Calculated properties

| Compound | Space group | System | Method | Result | expt. |
|---|---|---|---|---|---|
| GaAu2Si2 | P2_1/m | - | r²SCAN | density 8.92 g/cm³; formation energy ΔEcp relative to the most competing phases 27 meV/atom; cohesive energy 3.87 eV/atom; total DOS at the Fermi energy 0.21 per eV per atom | - |
| VTi2Mg3N6 | C2/m | - | r²SCAN | density 4.37 g/cm³; formation energy ΔEcp relative to the most competing phases 28 meV/atom; cohesive energy 5.41 eV/atom; total DOS at the Fermi energy 0.08 per eV per atom | - |
| Ga7B3 | P-1 | - | r²SCAN | density 5.24 g/cm³; formation energy ΔEcp relative to the most competing phases 75 meV/atom; cohesive energy 3.77 eV/atom; total DOS at the Fermi energy 0.19 per eV per atom | - |
| NiBF6 | P-1 | - | r²SCAN+U | density 2.91 g/cm³; formation energy ΔEcp relative to the most competing phases 105 meV/atom | - |
| SbO2 | Cm | no spin | r²SCAN | density 5.48 g/cm³; cohesive energy 4.09 eV/atom | SbO2 (orthorhombic, Pna21): density = 6.64 g/cm³ (298 K); SbO2 (phase not stated): cohesive energy = 4.1853 eV per atom (0 K) |
| MnCuO3 | P1 | - | r²SCAN+U | density 5.94 g/cm³; formation energy ΔEcp relative to the most competing phases 82 meV/atom | - |
| MoCoPd3P5 | P21/m | - | r²SCAN+rVV10 | density 7.37 g/cm³; formation energy ΔEcp relative to the most competing phases 97 meV/atom; cohesive energy 4.67 eV/atom; total DOS at the Fermi energy 0.20 per eV per atom | - |
| Cu3CaO4 | Pm-3n | - | r²SCAN+U | density 5.71 g/cm³; formation energy ΔEcp relative to the most competing phases -10 meV/atom | - |
| TiFeBe4 | F-43m | - | r²SCAN | density 4.13 g/cm³; formation energy ΔEcp relative to the most competing phases -57 meV/atom; cohesive energy 4.39 eV/atom; total DOS at the Fermi energy 0.05 per eV per atom | - |
| BaScP2 | Cmme | - | r²SCAN | density 3.68 g/cm³; cohesive energy 4.37 eV/atom | - |
| Zn9Fe3N8 | P-1 | - | r²SCAN | density 6.33 g/cm³; formation energy ΔEcp relative to the most competing phases 99 meV/atom; cohesive energy 3.24 eV/atom; total DOS at the Fermi energy 0.03 per eV per atom | - |
| Ru7La3 | P6_3/mcm | - | r²SCAN | density 9.40 g/cm³; formation energy ΔEcp relative to the most competing phases 285 meV/atom; cohesive energy 5.45 eV/atom; total DOS at the Fermi energy 1.13 per eV per atom | - |
| Ni3HgO4 | P6_3/mmc | - | r²SCAN+U | density 8.43 g/cm³; formation energy ΔEcp relative to the most competing phases 24 meV/atom | - |
| AlHg3CuO5 | P2_1/c | - | r²SCAN+rVV10 | density 9.45 g/cm³; formation energy ΔEcp relative to the most competing phases 43 meV/atom; cohesive energy 3.62 eV/atom | - |
| Mg4In2O8 | P1 | - | r²SCAN | density 5.01 g/cm³; formation energy ΔEcp relative to the most competing phases 123 meV/atom; cohesive energy 4.69 eV/atom | - |
| FePO4 | P-1 | - | r²SCAN+U | density 3.60 g/cm³ | FePO4 (phase not stated): density = 3.04 g/cm³ |
| SrSb2Te4 | I4/mmm | - | r²SCAN | density 5.77 g/cm³; formation energy ΔEcp relative to the most competing phases 131 meV/atom; cohesive energy 2.82 eV/atom; total DOS at the Fermi energy 0.31 per eV per atom | - |
| Pt3Ni2 | P-1 | - | r²SCAN | density 17.03 g/cm³; formation energy ΔEcp relative to the most competing phases 40 meV/atom; cohesive energy 5.36 eV/atom; total DOS at the Fermi energy 0.83 per eV per atom | - |
| TiHf2N4 | Pnma | - | r²SCAN+rVV10 | density 8.93 g/cm³; formation energy ΔEcp relative to the most competing phases 23 meV/atom; cohesive energy 7.22 eV/atom | - |
| Sr3AsP | R3c | - | r²SCAN | density 3.40 g/cm³; formation energy ΔEcp relative to the most competing phases 26 meV/atom; cohesive energy 3.60 eV/atom | - |
| IrZrPtS5 | P2/m | without spin polarization | r²SCAN+rVV10 | density 6.80 g/cm³; cohesive energy 5.32 eV/atom; total DOS at the Fermi energy 0.029 per eV per atom | - |
| CrMgCsF6 | Imma | - | r²SCAN+U | density 3.95 g/cm³; formation energy ΔEcp relative to the most competing phases -31 meV/atom | - |
| Li2Nb3O3 | Cm | - | r²SCAN | density 6.38 g/cm³; formation energy ΔEcp relative to the most competing phases 52 meV/atom; cohesive energy 5.81 eV/atom; total DOS at the Fermi energy 0.25 per eV per atom | - |
| BaMn3S4 | Cmc21 | - | r²SCAN | density 3.82 g/cm³; formation energy ΔEcp relative to the most competing phases 43 meV/atom; cohesive energy 4.37 eV/atom | - |
| ScAsF8 | P-1 | - | r²SCAN | density 3.24 g/cm³; formation energy ΔEcp relative to the most competing phases -17 meV/atom; cohesive energy 4.44 eV/atom | - |
| CoTeO3 | R-3 | - | r²SCAN+U+rVV10 | density 5.34 g/cm³ | - |
| InCu5Te4 | P1 | - | r²SCAN | density 6.60 g/cm³; formation energy ΔEcp relative to the most competing phases 64 meV/atom; cohesive energy 3.22 eV/atom; total DOS at the Fermi energy 0.02 per eV per atom | - |
| InAlNbSe5 | P1 | - | r²SCAN+rVV10 | density 5.17 g/cm³; formation energy ΔEcp relative to the most competing phases 49 meV/atom; cohesive energy 4.19 eV/atom; total DOS at the Fermi energy 0.23 per eV per atom | - |
| Sc2MnAlBi | Cmcm | - | r²SCAN+rVV10 | density 6.13 g/cm³; formation energy ΔEcp relative to the most competing phases 63 meV/atom; cohesive energy 4.16 eV/atom; total DOS at the Fermi energy 0.45 per eV per atom | - |
| ZrZn2GeN4 | Cc | - | r²SCAN | density 6.14 g/cm³; formation energy ΔEcp relative to the most competing phases 27 meV/atom; cohesive energy 4.66 eV/atom | - |
| Ta2ZrO7 | Pnna | - | r²SCAN+rVV10 | density 7.71 g/cm³; formation energy ΔEcp relative to the most competing phases 43 meV/atom; cohesive energy 7.55 eV/atom | - |
| NbInZn2N4 | Pc | - | r²SCAN | density 6.18 g/cm³; cohesive energy 4.36 eV/atom | - |